{"compound": "Hf5Ge3 (hafnium germanide)", "space_group": "I4/mcm", "method": "r2SCAN meta-GGA", "mass density [g/cm^3]": 12.16, "energy relative to competing phases [meV per atom]": 68, "cohesive energy of the solid [eV per atom]": 6.11, "electronic DOS g(EF) [per eV per atom]": 0.89}
{"compound": "Be35NbO36 (beryllium niobium oxide)", "space_group": "P1", "method": "r2SCAN meta-GGA", "mass density [g/cm^3]": 3.20, "energy relative to competing phases [meV per atom]": 104, "cohesive energy of the solid [eV per atom]": 6.21}
{"compound": "CrTe5 (chromium telluride)", "space_group": "P-1", "method": "r²SCAN+rVV10", "mass density [g/cm^3]": 6.15, "energy relative to competing phases [meV per atom]": 119, "cohesive energy of the solid [eV per atom]": 2.78, "electronic DOS g(EF) [per eV per atom]": 0.19}
{"compound": "Ti2Nb3C5 (titanium niobium carbide)", "space_group": "Immm", "method": "r2SCAN meta-GGA", "mass density [g/cm^3]": 6.66, "energy relative to competing phases [meV per atom]": 1, "cohesive energy of the solid [eV per atom]": 7.47, "electronic DOS g(EF) [per eV per atom]": 0.32}
{"compound": "Sc-Ni-Ag compound Sc4NiAg3", "space_group": "P4/mmm", "method": "r2SCAN meta-GGA", "mass density [g/cm^3]": 6.21, "energy relative to competing phases [meV per atom]": 11, "cohesive energy of the solid [eV per atom]": 3.98, "electronic DOS g(EF) [per eV per atom]": 0.72}
{"compound": "Ti-Zn-Al compound Ti2Zn2Al", "space_group": "Cmmm", "method": "r2SCAN meta-GGA", "mass density [g/cm^3]": 5.46, "energy relative to competing phases [meV per atom]": 21, "cohesive energy of the solid [eV per atom]": 3.51, "electronic DOS g(EF) [per eV per atom]": 0.46}
{"compound": "Nb3SnC (niobium tin carbide)", "space_group": "Cmcm", "method": "r2SCAN meta-GGA", "mass density [g/cm^3]": 8.33, "energy relative to competing phases [meV per atom]": 18, "cohesive energy of the solid [eV per atom]": 6.45, "electronic DOS g(EF) [per eV per atom]": 0.55}
{"compound": "Ta3SiS6", "space_group": "P63/mcm", "system": "spin-unpolarized", "method": "r²SCAN+rVV10", "mass density [g/cm^3]": 7.02, "cohesive energy of the solid [eV per atom]": 5.88, "electronic DOS g(EF) [per eV per atom]": 0.24}
{"compound": "La-Co-Ga compound La3Co2Ga3", "space_group": "Cmcm", "method": "r2SCAN meta-GGA", "mass density [g/cm^3]": 7.08, "energy relative to competing phases [meV per atom]": 105, "cohesive energy of the solid [eV per atom]": 4.13, "electronic DOS g(EF) [per eV per atom]": 0.61}
{"compound": "Hf8Ti24N32Se", "space_group": "R3m", "system": "spin-unpolarized", "method": "r2SCAN meta-GGA", "mass density [g/cm^3]": 7.66, "cohesive energy of the solid [eV per atom]": 6.67, "electronic DOS g(EF) [per eV per atom]": 0.413}
{"compound": "RhSiS3", "space_group": "R-3", "method": "r²SCAN+rVV10", "mass density [g/cm^3]": 4.11, "energy relative to competing phases [meV per atom]": 117, "cohesive energy of the solid [eV per atom]": 4.57}
{"compound": "Y-Au-In compound Y2Au2In", "space_group": "P4/mbm", "method": "r2SCAN meta-GGA", "mass density [g/cm^3]": 9.74, "energy relative to competing phases [meV per atom]": -9, "cohesive energy of the solid [eV per atom]": 4.41, "electronic DOS g(EF) [per eV per atom]": 0.63}
{"compound": "HoRh2", "space_group": "Fd-3m", "method": "r2SCAN meta-GGA", "mass density [g/cm^3]": 11.86, "energy relative to competing phases [meV per atom]": -76, "electronic DOS g(EF) [per eV per atom]": 0.48}
{"compound": "BaYAgSe3 (barium yttrium silver selenide)", "space_group": "Cmcm", "method": "r²SCAN+rVV10", "mass density [g/cm^3]": 5.91, "energy relative to competing phases [meV per atom]": -21, "cohesive energy of the solid [eV per atom]": 4.78}
{"compound": "SrCo2(AsO4)2", "space_group": "I41cd", "method": "r²SCAN+U", "mass density [g/cm^3]": 5.11, "energy relative to competing phases [meV per atom]": -14}
{"compound": "La7Cu16ZrO32 (lanthanum copper zirconium oxide)", "space_group": "P1", "method": "r²SCANh", "mass density [g/cm^3]": 6.58, "energy relative to competing phases [meV per atom]": 16}
{"compound": "Ag2BeSiS4", "space_group": "I-4", "method": "r2SCAN meta-GGA", "mass density [g/cm^3]": 4.14, "energy relative to competing phases [meV per atom]": -3, "cohesive energy of the solid [eV per atom]": 3.90}
{"compound": "LaAu2", "space_group": "P6/mmm", "method": "r2SCAN meta-GGA", "mass density [g/cm^3]": 12.13, "energy relative to competing phases [meV per atom]": -49, "cohesive energy of the solid [eV per atom]": 4.48, "electronic DOS g(EF) [per eV per atom]": 0.72}
{"compound": "gadolinium orthogallate (GdGaO3)", "space_group": "Pnma", "method": "r²SCAN+rVV10", "mass density [g/cm^3]": 8.21, "energy relative to competing phases [meV per atom]": 8, "cohesive energy of the solid [eV per atom]": 6.19}
{"compound": "La-Ni-Ag compound La2Ni2Ag", "space_group": "Immm", "method": "r²SCAN+rVV10", "mass density [g/cm^3]": 8.05, "energy relative to competing phases [meV per atom]": 34, "cohesive energy of the solid [eV per atom]": 4.54, "electronic DOS g(EF) [per eV per atom]": 0.68}
{"compound": "RbCrV2O7", "space_group": "P2/c", "method": "r²SCAN+rVV10", "mass density [g/cm^3]": 4.34, "energy relative to competing phases [meV per atom]": -9, "cohesive energy of the solid [eV per atom]": 5.69}
{"compound": "La4Ru2Cl (lanthanum ruthenium chloride)", "space_group": "R-3m", "method": "r²SCAN+rVV10", "mass density [g/cm^3]": 6.44, "energy relative to competing phases [meV per atom]": 41, "cohesive energy of the solid [eV per atom]": 5.27, "electronic DOS g(EF) [per eV per atom]": 0.37}
{"compound": "Cu64O (copper oxide)", "space_group": "Fm-3m", "system": "spin-unpolarized", "method": "r2SCAN meta-GGA", "mass density [g/cm^3]": 9.11, "cohesive energy of the solid [eV per atom]": 3.88, "electronic DOS g(EF) [per eV per atom]": 0.236}
{"compound": "Pd6CuGa2", "space_group": "P42/mnm", "method": "r2SCAN meta-GGA", "mass density [g/cm^3]": 10.90, "energy relative to competing phases [meV per atom]": 11, "cohesive energy of the solid [eV per atom]": 4.27, "electronic DOS g(EF) [per eV per atom]": 0.40}